We ran DFT (r2SCAN) on Ca2VN3 (space group #15) (at T = 600 K) and found that its phonon frequency below which 50% of the heat is carried for a grain size of 100 nm is 93 cm^-1 and its phonon frequency below which 90% of the heat is carried for a grain size of 100 nm is 397 cm^-1. When BiGaCr2S6 (space group P21/m) is calculated with r2SCAN and PBEsol+U, the frequency ω of the strongest infrared-active mode is 306 cm^-1, the infrared intensity I_IR of the strongest IR-active phonon is 822 km/mol, the sum of IR intensities is 3594 km/mol and the maximum polar-mode LO frequency ω_LO is 420 cm^-1.